Simulation summary

(100)-oriented BaAu4As2 surface (C2/m, no. 12), 4.0 Å thick / HISS (remark: doubtful: it includes the strain energy of another functional's geometry) / surface energy σ: 0.6 J m-2
(010)-oriented Ga2SSe2 surface (Cm, no. 8), 9.4 Å thick / optPBE-vdW / CBM depth below vacuum: 4.1 eV
Ru2GaB (C2/c) / TASK / electronic density of states near the Fermi level (within about 0.4 eV): 0.379 states/eV per atom
H4NI (P4/nmm, no. 129) / HSE06+D3 (remark: doubtful: two programs disagree under rev-vdW-DF2) / length of lattice vector c: 4.419 Å; vs lab value: a = 6.19, c = 4.38 Å (γ (B25))
Pd8Si2S (C2/m, no. 12) / DFT-PBEsol / lowest q = 0 optical phonon frequency ν_opt (minus sign if imaginary): 59.89 cm⁻¹
(110)-oriented NaCdAs surface (F-43m, no. 216), 9.2 Å thick / DFT-r2SCAN / ⟨dNN⟩: 2.761 Å / distance between the top and bottom atomic planes of the slab: 7.727 Å / minimum interatomic distance: 2.679 Å
bixbyite In2O3 (Ia-3, no. 206), Sr_In defect (site 2 of 2), 1 of 16 replaced / DFT-HSE06 (remark: doubtful: the run may have ended in a false, metastable or unconverged electronic or spin state) / theoretical largest energy gap near the Fermi level: 2.438 eV / theoretical energy gap between occupied and unoccupied states: 0.000 eV / highest spin magnetic moment among all atomic sites: 0.127 Bohr magnetons; vs lab value: undoped In2O3 (cubic, Ia-3): band gap 2.8 eV
(10-10)-oriented ZrNiGa surface (P-62m, no. 189), 17.7 Å thick / DFT-r2SCAN / electronic density of states near the Fermi level (within about 0.2 eV): 0.520 states/eV per atom
RhPt3Al4 (R3, no. 146), V_Rh^× defect, 32 atoms/cell / DFT-HSE06 / electronic density of states near the Fermi level (within about 0.4 eV): 0.319 states/eV per atom
SiO2 (P6322, no. 182), Pt_Si defect, 1 of 12 replaced / HSEsol / theoretical largest energy gap near the Fermi level: 3.322 eV / theoretical energy gap between occupied and unoccupied states: 2.552 eV; vs lab value: undoped SiO2 (phase not stated): band gap 9.0 eV (indirect)
TiAu2Ga (P4/mmm, no. 123), Ga_Au^× defect, 32-atom host supercell, chemical potentials taken from the elemental phases / DFT-PBEsol / defect formation enthalpy ΔHf: 0.3 eV
(010)-oriented Hg3S2Te surface (Cc, no. 9), 6.5 Å thick / PET-OMAD-S (machine-learned potential) / surface energy σ: 0.2 J m-2
InGaP2 (P-4m2, no. 115), Si_Ga defect (site 3 of 3), 1 of 8 replaced / DFT-HSE06 (remark: doubtful) / total magnetization of the cell: 0.000 Bohr magnetons / highest spin magnetic moment among all atomic sites: 0.000 Bohr magnetons
Pb3SnSe4, (110) film, about 12 Å thick ({100} on the underlying cubic axes), with Cd for the outermost Sn / DFT-HSE06 / ionization energy: 4.4 eV
Ga4AlIn3As4Sb4 (Cm, no. 8) / DFT-r2SCAN / average distance d_avg from Al to the 4 nearest atoms: 2.611 Å / average distance d_avg from In to the 4 nearest atoms: 2.717 Å
V3S4 (C2/m) / DFT-r2SCAN / formation energy from the elements: -1.2 eV/atom